{"formula": "transition state of the gas-phase protolysis Ir(acac)(cod) + H2O2 → Ir(OOH)(cod) + Hacac", "case": "singlet path; Hacac: acetylacetone (enol), acac: acetylacetonate, cod: 1,5-cyclooctadiene", "xc": "ωB97X-D3(BJ)", "bond-forming H···O distance [Å]": 1.59, "H–O Mayer bond order (forming bond)": 0.12}